compound, case, functional, remark, result
amorphous form of InGaZnO₄, "Zn atom (neighbours O at 2.00, 2.02, 2.03 and 2.44 Å; H at 1.59 Å; nearest metal Zn at 2.85 Å; 1.59 Å from the defect) at interstitial H (charge -1; as H on metal; nearest metals Zn at 1.6 Å, In at 2.1 Å, Zn at 2.8 Å, In at 3.0 Å and Ga at 3.3 Å)", LAK on r2SCAN geometries, such values missed their lab check; a learned potential made the glass; usually not the lowest form at this charge, ⁶⁷Zn quadrupolar coupling constant C_Q -22.5 MHz; electric field gradient asymmetry parameter 0.52
amorphous In-Ga-Zn oxide (In:Ga:Zn = 1:3:6), "Zn atom (bonded to 4 O at 1.90 to 2.07 Å), defect-free, quenched sample 3", r2SCAN, such values missed their lab check; a learned potential made the glass, ⁶⁷Zn quadrupolar coupling constant C_Q 22.0 MHz; electric field gradient asymmetry parameter 0.57
"amorphous multicomponent oxide with In, Ga and Zn cations in a mole ratio of 1:1:4", "Zn atom (bonded to 4 O; 2.90 Å from the defect) at an O vacancy holding one H (charge -1; as H on metal; the missing O was bonded to 4 Zn; nearest metals Zn at 1.1 Å, Zn at 1.6 Å, Zn at 2.2 Å, Zn at 3.2 Å and Zn at 3.3 Å)", r2SCAN, "such values missed their lab check; a learned potential made the glass; metals trap two of the electrons, and in HSE06 such forms are almost never as stable as charge +1; includes a lasting rearrangement of the glass", ⁶⁷Zn quadrupolar coupling constant C_Q 19.7 MHz; electric field gradient asymmetry parameter 0.23
"amorphous multicomponent oxide with In, Ga and Zn cations in a mole ratio of 5:1:6", "Zn atom (bonded to 5 O at 1.97 to 2.34 Å), quenched sample no. 1, free of defects", HSE06 on r2SCAN geometries, such values missed their lab check; a learned potential made the glass, ⁶⁷Zn quadrupolar coupling constant C_Q 16.6 MHz
"amorphous multicomponent oxide with In, Ga and Zn cations in a mole ratio of 2:1:1", "Zn atom (bonded to 4 O; 3.27 Å from the defect) at an O vacancy holding one H (charge -1; as H on metal; the missing O was bonded to 1 In and 2 Ga; nearest metals Ga at 1.9 Å, In at 2.0 Å, Ga at 2.7 Å, Zn at 3.1 Å and Zn at 3.3 Å)", r2SCAN, "such values missed their lab check; a learned potential made the glass; it may ionize in a larger cell; metals trap two of the electrons, and in HSE06 such forms are almost never as stable as charge +1", ⁶⁷Zn quadrupolar coupling constant C_Q -30.4 MHz; electric field gradient asymmetry parameter 0.74